Calculated properties

- Mo5As4 [I4/m]: r2SCAN mean on site force constant (Mo) 228 N/m, mean on site force constant (As) 202 N/m
- Td-WTe2: r²SCAN+rVV10 mean on site force constant (W) 276 N/m, mean on site force constant (Te) 148 N/m
- matlockite-type BaHBr: r²SCAN+rVV10 mean on site force constant (Ba) 78 N/m, mean on site force constant (H) 37 N/m, mean on site force constant (Br) 43 N/m
- KYBeF6 [P21/m]: r2SCAN mean on site force constant (K) 33 N/m, mean on site force constant (Y) 282 N/m, mean on site force constant (Be) 304 N/m, mean on site force constant (F) 128 N/m
- Nd-Ni-Al compound NdNiAl [No. 189]: r2SCAN mean on site force constant (Nd) 98 N/m, mean on site force constant (Ni) 63 N/m, mean on site force constant (Al) 96 N/m
- strontium bismuth arsenide Sr3BiAs [No. 59]: r²SCAN+rVV10 mean on site force constant (Sr) 61 N/m, mean on site force constant (Bi) 61 N/m, mean on site force constant (As) 78 N/m
- silver cobalt oxide AgCoO2 [No. 194]: r²SCAN+U mean on site force constant (Ag) 158 N/m, mean on site force constant (Co) 500 N/m, mean on site force constant (O) 281 N/m
- calcium hafnium tungsten oxide Ca2HfWO6 [No. 14]: r²SCAN+U mean on site force constant (Ca) 116 N/m, mean on site force constant (Hf) 387 N/m, mean on site force constant (W) 473 N/m, mean on site force constant (O) 193 N/m